Calculated properties

PBEsol+DMFT predicts that FeIr3 (P2/m) has a highest long-lived on-site d-electron moment in the paramagnetic (PM) phase of 1.682 Bohr magnetons, a largest unscreened (instantaneous) d-shell local moment of 2.381 Bohr magnetons and a quasiparticle mass enhancement factor m*/m_b of 2.170.
PBEsol+DMFT predicts that orthorhombic NbHf2N (Cmmm, no. 65) has a highest long-lived on-site d-electron moment in the paramagnetic (PM) phase of 0.119 Bohr magnetons, a largest unscreened (instantaneous) d-shell local moment of 1.726 Bohr magnetons and a quasiparticle mass enhancement factor m*/m_b of 1.060.
PBEsol+DMFT gives CrPd2Ni3P3 (Amm2) a highest long-lived on-site d-electron moment in the paramagnetic (PM) phase of 2.038 Bohr magnetons and a largest unscreened (instantaneous) d-shell local moment of 2.685 Bohr magnetons.
PBEsol+DMFT gives orthorhombic NbLi3Se2Te2 (Cmm2, no. 35) a highest long-lived on-site d-electron moment in the paramagnetic (PM) phase of 0.064 Bohr magnetons and a largest unscreened (instantaneous) d-shell local moment of 1.691 Bohr magnetons.
PBEsol+DMFT gives NbO (Pm-3m) a highest long-lived on-site d-electron moment in the paramagnetic (PM) phase of 0.106 Bohr magnetons, a largest unscreened (instantaneous) d-shell local moment of 1.582 Bohr magnetons and a quasiparticle mass enhancement factor m*/m_b of 1.134.
PBEsol+DMFT predicts that tetragonal Zn3Zr2Nb (P4/mmm, no. 123) has a highest long-lived on-site d-electron moment in the paramagnetic (PM) phase of 0.232 Bohr magnetons, a largest unscreened (instantaneous) d-shell local moment of 1.786 Bohr magnetons and a quasiparticle mass enhancement factor m*/m_b of 1.077.
PBEsol+DMFT gives tetragonal Co5NbTi4 (P4/mmm, no. 123) (4.5 GPa) a highest long-lived on-site d-electron moment in the paramagnetic (PM) phase of 0.579 Bohr magnetons, a largest unscreened (instantaneous) d-shell local moment of 1.760 Bohr magnetons and a quasiparticle mass enhancement factor m*/m_b of 1.705.
PBEsol+DMFT predicts that tetragonal NiPt2W (I-4m2, no. 119) has a highest long-lived on-site d-electron moment in the paramagnetic (PM) phase of 0.068 Bohr magnetons, a largest unscreened (instantaneous) d-shell local moment of 1.038 Bohr magnetons and a quasiparticle mass enhancement factor m*/m_b of 1.106.
PBEsol+DMFT predicts that MnFeAl2 (P4/mmm) (+2% biaxial strain in the (100) plane) has a highest long-lived on-site d-electron moment in the paramagnetic (PM) phase of 2.341 Bohr magnetons and a largest unscreened (instantaneous) d-shell local moment of 2.807 Bohr magnetons.
PBEsol+DMFT predicts that rhombohedral Ni4CaO8 (R-3m, no. 166) (under biaxial strain of +1.5% in the (0001) plane, other dimensions fixed) has a highest long-lived on-site d-electron moment in the paramagnetic (PM) phase of 1.783 Bohr magnetons and a largest unscreened (instantaneous) d-shell local moment of 1.849 Bohr magnetons.
PBEsol+DMFT predicts that orthorhombic MnFe3B2 (Fmm2, no. 42) has a highest long-lived on-site d-electron moment in the paramagnetic (PM) phase of 1.513 Bohr magnetons, a largest unscreened (instantaneous) d-shell local moment of 2.431 Bohr magnetons and a quasiparticle mass enhancement factor m*/m_b of 2.557.
PBEsol+DMFT gives orthorhombic Ta2TiGe2Si4 (C222, no. 21) a highest long-lived on-site d-electron moment in the paramagnetic (PM) phase of 0.099 Bohr magnetons, a largest unscreened (instantaneous) d-shell local moment of 1.631 Bohr magnetons and a quasiparticle mass enhancement factor m*/m_b of 1.037.